Q: What does optB88-vdW//rev-vdW-DF2 give for *HCOO → *HCO + *O over Ru(10-15) (remark: not checked against measurements)?
A: The reaction energy relative to isolated adsorbed species, without coadsorbate interactions is -0.03 eV.

Task: estimate the RPBE//rev-vdW-DF2 result for the reaction AlBr2Cl* → AlBrCl* + Br* on Al/Sc-terminated Al3Sc(111) (remark: this method puts whole depositions too far uphill).
Answer: reaction energy relative to isolated adsorbed species, without coadsorbate interactions -0.23 eV

Task: estimate the RPBE//rev-vdW-DF2 result for *CH2CHCH → *CHCHCH + *H over Ni(111) (remark: not checked against measurements).
Answer: reaction energy relative to isolated adsorbed species, without coadsorbate interactions -0.05 eV

Task: estimate the r2SCAN+rVV10//rev-vdW-DF2 result for MoF6* + Si* → MoF5* + SiF* on Mo(110) (remark: this method puts whole depositions too far uphill; an adsorbed state has a lower form, perhaps behind a barrier).
Answer: reaction energy relative to isolated adsorbed species, without coadsorbate interactions -2.09 eV

Task: estimate the rev-vdW-DF2 result for the reaction Ir(MeCp)(cod)* + H* → Ir(cod)* + MeCpH* on Ir(111) (MeCpH: 1-methylcyclopentadiene, cod: 1,5-cyclooctadiene) (remark: this method puts whole depositions too far uphill).
Answer: reaction energy relative to isolated adsorbed species, without coadsorbate interactions -2.48 eV

Task: estimate the ωB97M-V//r2SCAN+rVV10 result for the reaction O-H* + Ru(tmm)(CO)3 → O-Ru(CO)3(tmm·H)* (Ru(tmm)(CO)3 = tricarbonyl(trimethylenemethane)ruthenium) on amorphous MoO3 with 4.1 OH per nm² (a model of molybdenum's native oxide) (1.46 nm² cell) (remark: not checked against measurements; one patch of a glass that a learned potential made).
Answer: adsorbed-product state energy with respect to the isolated reactants -1.50 eV

Q: What does r2SCAN+rVV10 give for the reaction C2H4(g) → C2H4* (addition to dangling bonds; one C atom bonds to each site) at two neighbouring rebonded atoms at a step's foot (bare Si and bare Si) on bare Si(001)-(2×1) surface with rebonded SB steps (4.73 nm² cell) (remark: not checked against measurements; a structure isn't fully relaxed; the steps were kept buckled, though a level form with spins is lower in some methods)?
A: The reaction energy with the separated reactants as the zero of energy, to the product is -2.62 eV.

Task: estimate the r2SCAN+rVV10 result for the reaction Si-CH3 + HCl → Si-Cl + CH4 of one molecule with one Si-CH3 bond in p-OSG (SiCOH) with 2 CH3 per 3 Si (cell composition Si27C18O45H54) (mean over 3 typical bonds) (remark: this method missed its lab check on reaction energies; the glass is a bond-switching model).
Answer: E_products − E_reactants (free molecule and empty glass as reactants, byproduct removed to the gas phase) -1.02 eV

Q: What does optB88-vdW//r2SCAN+rVV10 give for the reaction O-H* + Mo(MeCp)(CO)2(NO) → O-Mo(CO)2(NO)* + MeCpH (Mo(MeCp)(CO)2(NO) = dicarbonyl(methylcyclopentadienyl)(nitrosyl)molybdenum) on hydroxylated m-ZrO2(-111) with 4.5 × 10¹⁴ bridging OH/cm² (1.33 nm² cell) (remark: not checked against measurements)?
A: The adsorbed-product state energy with respect to the isolated reactants is -0.34 eV, the energy of the separated products relative to the separated reactants is 0.15 eV and the desorption energy of the gaseous by-product is 0.49 eV.

Task: estimate the r2SCAN+rVV10//rev-vdW-DF2 result for the reaction Me-amd* → CH3CNCH3* + CH3N* on Al-terminated RuAl(100) (Me-amd: N,N'-dimethylacetamidinate) (remark: not checked against measurements).
Answer: reaction energy relative to isolated adsorbed species, without coadsorbate interactions 0.95 eV

Task: estimate the r2SCAN+rVV10//rev-vdW-DF2 result for the reaction Al(Me-amd)(C2H5)2* → Al(C2H5)2* + Me-amd* on Al/Ir-terminated IrAl(110) (Me-amd: N,N'-dimethylacetamidinate) (remark: this method puts whole depositions too far uphill).
Answer: reaction energy relative to isolated adsorbed species, without coadsorbate interactions -0.30 eV

Q: What does r2SCAN+rVV10 give for the reaction Y-O + HF → Y-F + H-O of one molecule with one Y-O bond in Y2O3 (amorphous) (at one 2.25 Å bond picked as typical, with the attacked Y bonded to 6 O, and the leaving O to 4 Y at angles of 97°, 100° and 149° to the bond) (remark: this method missed its lab check on reaction energies; a learned potential made the glass; other bonds change too; the search is unsure in glasses with a metal; the molecule falls apart with no barrier; the attacked bond doesn't fully break)?
A: The E(product) − E(empty glass) − E(free molecule) is -0.84 eV.